DFT results

amorphous InGaZnO₄ with a low mass density of 5.24 g cm⁻³, O vacancy holding one H (charge 0; as H on metal; the missing O was bonded to 1 In, 1 Ga and 1 Zn; nearest metals Zn at 1.9 Å, In at 2.3 Å, Ga at 3.2 Å, In at 3.7 Å and In at 3.8 Å) / r²SCAN (remark: not checked against measurements; a learned potential made the glass; it may ionize in a larger cell; this form is never the stable one in HSE06) / root-mean-square width of the entire electron spin resonance spectrum arising from indium, gallium and hydrogen hyperfine interactions: 320.6 mT / overall ESR hyperfine broadening from In, Ga and H nuclei (standard deviation σ, single dominant nucleus excluded): 107.8 mT / spin participation number divided by the number of atoms in the cell (N ≈ 170): 0.129